First-principles data

With LAK on r2SCAN geometries, we obtain for an In atom (bonded to 5 O; 2.87 Å from the defect) at two interstitial H from a split H2 (charge 0; as one H on metal and a hydroxyl; the metals nearest to either H are In at 1.8 Å, Zn at 2.3 Å, Zn at 2.4 Å, In at 2.8 Å and In at 2.8 Å) in amorphous oxide of In and Zn in the atomic ratio 5:1 (remark: such values missed their lab check, which had only other elements; a learned potential made the glass) a ¹¹⁵In quadrupole coupling C_Q (eQV_zz/h) of -313 MHz.
With r2SCAN, we obtain for an In atom (bonded to 5 O; 3.64 Å from the defect) at an O vacancy holding two H (charge +2; as one H on metal and a hydroxyl; the missing O was bonded to 2 In and 2 Zn; nearest metals Zn at 2.2 Å, In at 2.2 Å, Zn at 2.3 Å, In at 2.6 Å and In at 2.9 Å) in amorphous oxide of In and Zn in the atomic ratio 2:1 (remark: such values missed their lab check, which had only other elements; a learned potential made the glass; includes a lasting rearrangement of the glass) a ¹¹⁵In quadrupole coupling C_Q (eQV_zz/h) of -238 MHz and a quadrupolar asymmetry of 0.57.
With HSE06 on r2SCAN geometries, we obtain for an In atom (bonded to 6 O at 2.14 to 2.32 Å) in amorphous oxide of In and Ga in the atomic ratio 1:1 (defect-free, melt-quenched sample 8) (remark: such values missed their lab check, which had only other elements; a learned potential made the glass) a ¹¹⁵In quadrupole coupling C_Q (eQV_zz/h) of 127 MHz.
Calculations on an In atom (bonded to 5 O; 3.94 Å from the defect) at interstitial H (charge +1; as a hydroxyl; nearest metals In at 2.6 Å, In at 2.7 Å, In at 2.8 Å, In at 2.9 Å and In at 2.9 Å) in am-In2O3 with LAK on r2SCAN geometries (remark: such values missed their lab check, which had only other elements; a learned potential made the glass) yield a ¹¹⁵In quadrupole coupling C_Q (eQV_zz/h) of 151 MHz.
Calculations on an In atom (bonded to 5 O; 3.08 Å from the defect) at an O vacancy holding one H (charge -1; as H on metal; the missing O was bonded to 3 In; nearest metals In at 2.0 Å, In at 2.1 Å, In at 2.3 Å, In at 3.1 Å and In at 3.3 Å) in amorphous 4:1:1 indium-gallium-zinc oxide with r2SCAN (remark: such values missed their lab check, which had only other elements; a learned potential made the glass; metals trap two of the electrons, and in HSE06 such forms are almost never as stable as charge +1; includes a lasting rearrangement of the glass) yield a ¹¹⁵In quadrupole coupling C_Q (eQV_zz/h) of 221 MHz and a quadrupolar asymmetry of 0.54.
Calculations on an In atom (bonded to 6 O; 3.38 Å from the defect) at interstitial H (charge +1; as a hydroxyl; nearest metals Ga at 2.3 Å, In at 2.4 Å, Ga at 2.6 Å, In at 3.0 Å and In at 3.4 Å) in amorphous In-Ga oxide (In:Ga = 2:1) with LAK on r2SCAN geometries (remark: such values missed their lab check, which had only other elements; a learned potential made the glass) yield a ¹¹⁵In quadrupole coupling C_Q (eQV_zz/h) of 336 MHz.
Calculations on an In atom (bonded to 5 O and 1 H; to 6 O without the defect; 2.01 Å from the defect) at an O vacancy holding one H (charge -1; as H on metal; the missing O was bonded to 3 In; nearest metals In at 1.9 Å, In at 2.0 Å, In at 2.4 Å, In at 3.0 Å and Ga at 3.5 Å) in amorphous 3:2:1 indium-gallium-zinc oxide with r2SCAN (remark: such values missed their lab check, which had only other elements; a learned potential made the glass; metals trap two of the electrons, and in HSE06 such forms are almost never as stable as charge +1) yield a ¹¹⁵In quadrupole coupling C_Q (eQV_zz/h) of 252 MHz and a quadrupolar asymmetry of 0.64.
Calculations on an In atom (bonded to 4 O; to 6 O without the defect; 2.81 Å from the defect) at interstitial H (charge -1; as H on metal; nearest metals Zn at 1.7 Å, In at 2.0 Å, Zn at 2.7 Å, In at 2.8 Å and Zn at 2.9 Å) in amorphous oxide of In and Zn in the atomic ratio 1:2 with HSE06 on r2SCAN geometries (remark: such values missed their lab check, which had only other elements; a learned potential made the glass; usually not the lowest form at this charge; includes a lasting rearrangement of the glass) yield a ¹¹⁵In quadrupole coupling C_Q (eQV_zz/h) of -447 MHz.
Calculations on an In atom (bonded to 5 O at 2.12 to 2.22 Å) in amorphous 3:1:1 indium-gallium-zinc oxide (defect-free, melt-quenched sample 5) with r2SCAN (remark: such values missed their lab check, which had only other elements; a learned potential made the glass) yield a ¹¹⁵In quadrupole coupling C_Q (eQV_zz/h) of -197 MHz and a quadrupolar asymmetry of 0.57.
With HSE06 on r2SCAN geometries, we obtain for an In atom (bonded to 5 O; 3.83 Å from the defect) at interstitial H (charge -1; as a hydroxyl; nearest metals Zn at 2.6 Å, In at 2.6 Å, Ga at 2.6 Å, Zn at 2.6 Å and Ga at 2.7 Å) in amorphous In-Ga-Zn oxide (In:Ga:Zn = 5:1:3) (remark: such values missed their lab check, which had only other elements; a learned potential made the glass; it may ionize in a larger cell; metals trap two of the electrons, and in HSE06 such forms are almost never as stable as charge +1; includes a lasting rearrangement of the glass) a ¹¹⁵In quadrupole coupling C_Q (eQV_zz/h) of 271 MHz.
With r2SCAN, we obtain for an In atom (bonded to 6 O; 3.90 Å from the defect) at an O vacancy holding one H (charge -1; as H on metal; the missing O was bonded to 3 Ga; nearest metals Ga at 1.6 Å, In at 2.2 Å, Ga at 2.3 Å, Ga at 2.9 Å and Ga at 3.4 Å) in amorphous In-Ga oxide (In:Ga = 1:2) (remark: such values missed their lab check, which had only other elements; a learned potential made the glass; metals trap two of the electrons, and in HSE06 such forms are almost never as stable as charge +1) a ¹¹⁵In quadrupole coupling C_Q (eQV_zz/h) of -143 MHz and a quadrupolar asymmetry of 0.55.
Calculations on an In atom (bonded to 5 O; 3.21 Å from the defect) at an O vacancy holding two H (charge 0; as two H on metals; the missing O was bonded to 1 In and 2 Ga; nearest metals Ga at 2.0 Å, In at 2.1 Å, Ga at 2.5 Å, In at 3.0 Å and Ga at 3.4 Å) in amorphous In-Ga-Zn oxide (In:Ga:Zn = 2:3:1) with r2SCAN (remark: such values missed their lab check, which had only other elements; a learned potential made the glass) yield a ¹¹⁵In quadrupole coupling C_Q (eQV_zz/h) of 146 MHz and a quadrupolar asymmetry of 0.89.
Calculations on an In atom (bonded to 4 O; to 5 O without the defect; 2.29 Å from the defect) at an O vacancy (charge 0; the missing O was bonded to 2 In and 1 Ga; nearest metals In at 1.6 Å, Ga at 1.6 Å, In at 2.3 Å, In at 3.2 Å and Ga at 3.5 Å) in amorphous In-Ga oxide (In:Ga = 3:1) with HSE06 on r2SCAN geometries (remark: such values missed their lab check, which had only other elements; a learned potential made the glass) yield a ¹¹⁵In quadrupole coupling C_Q (eQV_zz/h) of -389 MHz.
With LAK on r2SCAN geometries, we obtain for an In atom (bonded to 5 O; 3.32 Å from the defect) at an O vacancy with one H 4.0 Å away (charge -1; as H on metal; the missing O was bonded to 2 In and 1 Ga; the metals nearest to the vacant site are Zn at 1.7 Å, In at 2.0 Å, In at 2.5 Å, Zn at 3.0 Å and Ga at 3.5 Å) in amorphous InGaZnO4 (cooled at 270 K/ps) (remark: such values missed their lab check, which had only other elements; a learned potential made the glass; it may ionize in a larger cell; metals trap two of the electrons, and in HSE06 such forms are almost never as stable as charge +1) a ¹¹⁵In quadrupole coupling C_Q (eQV_zz/h) of 217 MHz.
Calculations on an In atom (bonded to 6 O; 3.55 Å from the defect) at an O vacancy holding one H (charge -1; as H on metal; the missing O was bonded to 4 Zn; nearest metals Zn at 1.7 Å, Zn at 1.8 Å, Zn at 1.9 Å, Zn at 2.1 Å and Zn at 3.2 Å) in amorphous oxide of In and Zn in the atomic ratio 1:5 with HSE06 on r2SCAN geometries (remark: such values missed their lab check, which had only other elements; a learned potential made the glass; it may ionize in a larger cell; metals trap two of the electrons, and in HSE06 such forms are almost never as stable as charge +1) yield a ¹¹⁵In quadrupole coupling C_Q (eQV_zz/h) of 215 MHz.
Calculations on an In atom (bonded to 5 O; 3.88 Å from the defect) at an O vacancy with one H 4.1 Å away (charge -1; as H on metal; the missing O was bonded to 1 In and 3 Zn; the metals nearest to the vacant site are In at 1.4 Å, Zn at 1.8 Å, Zn at 2.1 Å, Zn at 2.7 Å and Zn at 3.3 Å) in amorphous oxide of In and Zn in the atomic ratio 1:3 with LAK on r2SCAN geometries (remark: such values missed their lab check, which had only other elements; a learned potential made the glass; it may ionize in a larger cell; metals trap two of the electrons, and in HSE06 such forms are almost never as stable as charge +1) yield a ¹¹⁵In quadrupole coupling C_Q (eQV_zz/h) of -218 MHz.
With r2SCAN, we obtain for an In atom (bonded to 5 O at 2.08 to 2.25 Å) in amorphous oxide of In and Zn in the atomic ratio 1:1 (defect-free, melt-quenched sample 5) (remark: such values missed their lab check, which had only other elements; a learned potential made the glass) a ¹¹⁵In quadrupole coupling C_Q (eQV_zz/h) of -247 MHz and a quadrupolar asymmetry of 0.88.
Calculations on an In atom (bonded to 5 O; 3.96 Å from the defect) at an O vacancy holding one H (charge +1; as H on metal; the missing O was bonded to 3 In and 1 Ga; nearest metals Ga at 1.9 Å, In at 2.3 Å, In at 2.5 Å, In at 2.8 Å and In at 3.5 Å) in amorphous In-Ga-Zn oxide (In:Ga:Zn = 10:1:1) with LAK on r2SCAN geometries (remark: such values missed their lab check, which had only other elements; a learned potential made the glass) yield a ¹¹⁵In quadrupole coupling C_Q (eQV_zz/h) of 227 MHz.
With HSE06 on r2SCAN geometries, we obtain for an In atom (bonded to 6 O; 3.77 Å from the defect) at an O vacancy holding one H (charge -1; as H on metal; the missing O was bonded to 1 In and 3 Zn; nearest metals Zn at 1.7 Å, Zn at 1.9 Å, Zn at 2.0 Å, In at 2.4 Å and Zn at 3.6 Å) in amorphous In-Ga-Zn oxide (In:Ga:Zn = 1:1:4) (remark: such values missed their lab check, which had only other elements; a learned potential made the glass; it may ionize in a larger cell; metals trap two of the electrons, and in HSE06 such forms are almost never as stable as charge +1; includes a lasting rearrangement of the glass) a ¹¹⁵In quadrupole coupling C_Q (eQV_zz/h) of 261 MHz.
Calculations on an In atom (bonded to 4 O; to 5 O without the defect; 3.27 Å from the defect) at an O vacancy holding one H (charge +1; as H on metal; the missing O was bonded to 3 In; nearest metals In at 2.1 Å, In at 2.3 Å, In at 2.5 Å, Zn at 3.4 Å and In at 3.5 Å) in amorphous 5:1:6 indium-gallium-zinc oxide with r2SCAN (remark: such values missed their lab check, which had only other elements; a learned potential made the glass) yield a ¹¹⁵In quadrupole coupling C_Q (eQV_zz/h) of -385 MHz and a quadrupolar asymmetry of 0.21.